First-principles data

[DFT-PBEsol] HgIn2Te4 in P-42m: highest zone-centre vibration of the computed cell = 173.6 cm⁻¹
[HSEsol] tetragonal Nb₅Ni in No. 123: elastic constant C33 = 272.1 GPa, elastic constant C44 = 13.80 GPa, Poisson's ratio (Hill average) = 0.439, longitudinal speed of sound in a polycrystal = 5.067 km/s, transverse speed of sound in a polycrystal = 1.671 km/s, elastic Debye temperature = 223.6 K
[PET-OMat-S (machine-learned potential)] BaSrZn4 in Immm: lowest optical phonon at the zone centre (negative if imaginary) = 36.53 cm⁻¹
[DFT-r2SCAN] GaAlS2 in Pnma: density = 3.073 g/cm³, mean distance to the nearest neighbour = 2.367 Å, lattice constant a = 6.075 Å, lattice constant b = 3.684 Å, lattice constant c = 15.53 Å, mean distance from the S site to its first shell of neighbours = 2.406 Å
[DFT-r2SCAN] orthorhombic Y₂ScInN₄ in No. 47: hole mass (harmonic mean over directions) = 0.437 m_e
[SevenNet-l3i5 (machine-learned potential)] Al6TeO12 in R-3: shear modulus (Hill average) = 103.0 GPa, Young's modulus (Hill average) = 263.6 GPa, elastic constant C11 = 335.6 GPa, elastic constant C12 = 113.1 GPa, elastic constant C13 = 148.0 GPa, elastic constant C33 = 302.6 GPa
[WC] CaZnO2 in P-4m2: mean electron effective mass = 0.26 electron masses
[DFT-r2SCAN] CsCuS in Cmcm, +1.2% uniaxial strain along [010]: lattice constant a = 5.318 Å, lattice constant b = 15.10 Å, lattice constant c = 5.066 Å, density = 3.730 g/cm³, mean distance to the nearest neighbour = 2.624 Å, shortest distance from S to its first shell of neighbours = 2.148 Å
[DFT-PBEsol] tetragonal YTi₂TaO₈ in No. 119: volume = 12.3 Å³ per atom
[rVV10] trigonal GeAs₄STe₆ in No. 164: volume = 28.2 Å³ per atom
[DFT-HSE06] orthorhombic RuWO₅ in No. 38: volume = 12.7 Å³ per atom
[EAM (force field)] monoclinic Ti₂Ag₃ in No. 12: lowest optical phonon at the zone centre (negative if imaginary) = 108.5 cm⁻¹
[MS-PBEl] trigonal NbRuMo in No. 156: volume = 15.6 Å³ per atom
[DFT-PBEsol] hexagonal AuCuAl₂O₄ in No. 187: formation energy = -2.07 eV per atom
[r²SCAN+SOC] rhombohedral AuIn₂Ga in No. 160: formation energy = -0.10 eV per atom
[LAK] orthorhombic TiPt₄Al in No. 65: density of states within about 0.2 eV of the Fermi level = 0.398 states/eV per atom
[DFT-PBEsol] rhombohedral SnGe₄ in No. 160, under 3 GPa: volume = 24.0 Å³ per atom
[DFT-PBEsol] tetragonal BaIn₂O₂ in No. 141: density of states within about 0.2 eV of the Fermi level = 0.555 states/eV per atom
[DFT-r2SCAN] orthorhombic Zr₂VB₄ in No. 71 (remark: without LO-TO splitting): highest zone-center phonon frequency = 877 cm⁻¹
[DFT-HSE06] rhombohedral YPdGa₂ in No. 166 (remark: doubtful: it includes the strain energy of another functional's geometry): formation energy = -0.83 eV per atom
[DFT-PBEsol] orthorhombic CsRbAu₂F₈ in No. 44: highest zone-centre vibration of the computed cell = 585.6 cm⁻¹
[DFT-HSE06] tetragonal Rh₄TiAl₅ in No. 123: calculated band gap = 0.00 eV
[DFT-PBEsol] orthorhombic Sc₃Sb₂Se in No. 71, -1.2% uniaxial deformation along [100]: volume = 22.7 Å³ per atom
[SCAN] rhombohedral AlGaN₂ in No. 160, +1.6% equibiaxial strain in (0001): calculated band gap = 2.87 eV
[PET-OMAD-S (machine-learned potential)] triclinic OsSi₄As₄ in No. 1: shear modulus (Hill average) = 71.26 GPa, Young's modulus (Hill average) = 174.5 GPa, Poisson's ratio (Hill average) = 0.224, longitudinal speed of sound in a polycrystal = 5.806 km/s, transverse speed of sound in a polycrystal = 3.462 km/s, elastic Debye temperature = 429.9 K
[DFT-HSE06] AuCu in Pm-3m: density of states within about 0.2 eV of the Fermi level = 0.236 states/eV per atom, mean Fermi velocity = 15.20 10⁵ m/s
[DFT-r2SCAN] orthorhombic CdPb₂S₃ in No. 71, +0.8% equibiaxial strain in (001): energy relative to the unstrained cell = 1.091 meV/atom, mean in-plane stress, positive in tension = 0.876 GPa
[DFT-r2SCAN] cubic HfTi₃CN₃ in No. 221: resistivity at 300 K = 17.6 μΩ cm
[DFT-PBEsol] RbCsZnO2 in I4mm (remark: doubtful): hole mass (harmonic mean over directions) = 1.818 m_e
[DFT-PBEsol] HgZnSn2Bi4 in I-4: volume = 35.9 Å³ per atom
[DFT-PBEsol] cubic SrAg₅ in No. 216, under 2 GPa: lowest optical phonon at the zone centre (negative if imaginary) = 57.53 cm⁻¹
[DFT (LDA)] tetragonal Ca₄CdAs in No. 123: calculated band gap = 0.00 eV